RPBE on rescaled r2SCAN geometries predicts that an unsupported (101̄0) film with a thickness of 2.99 nm, made of Pt₂Al₃ (P3̄m1, no. 164) (25-layer slab, Al-terminated on both sides) (remark: this method missed its lab check on elements' work functions) has a WF of 3.84 eV.